Computed values

RPBE run on one Pt atom adsorbed on the Ag(111) slab with an applied equibiaxial tensile strain of 1.5% (remark: not checked against measurements) finished: hopping diffusion barrier in the easiest direction = 0.050 eV
r²SCAN+rVV10 run on Fe adatom on Ir(111) (remark: this method missed its lab check on barriers) finished: hopping diffusion barrier in the easiest direction = 0.251 eV
r²SCAN+rVV10 run on a single Rh adatom on monolayer 1T-SnS2 (remark: this method missed its lab check on barriers) finished: hopping diffusion barrier in the easiest direction = 1.697 eV
DFT-PBEsol run on Co adatom on Au(100) (remark: the same calculation in r2SCAN+rVV10 missed its lab check on barriers) finished: hopping diffusion barrier in the easiest direction = 1.135 eV, barrier for exchange with a surface atom = 0.284 eV